MS1 predicts that Sc3Co4Hg (No. 166) has an average DOS within approximately ±0.2 eV of the Fermi level of 0.528 states/eV per atom. rVV10 predicts that Zr4CuIn3 (No. 123) has an average DOS within approximately ±0.2 eV of the Fermi level of 0.641 states/eV per atom.